DFT results

crystal  space group  system  functional  remark  result
orthorhombic Ga2BiPO8  Cmmm  -  SevenNet-0 (machine-learned potential)  -  bulk modulus K 124 GPa
orthorhombic CdZn2Se3  Imm2  under 2 GPa  GGA-PBEsol  doubtful  average electronic part of the relative permittivity 7.582; mean long-wavelength refractive index 2.754